PBEsol predicts that Ta_3 on hydroxylated monoclinic HfO2(-111), terminal OH density 2.3 nm⁻², bridging OH density 2.3 nm⁻² (lowest-energy motif found, surface reactions not excluded) (remark: the same calculation in r2SCAN+rVV10 missed its lab check; it reacts with the surface, and a lower structure may well be missing) has a ΔE per atom relative to bulk metal of 2.16 eV and a per-atom atomisation energy of the adsorbed cluster into gas-phase atoms, leaving the clean slab of 6.77 eV.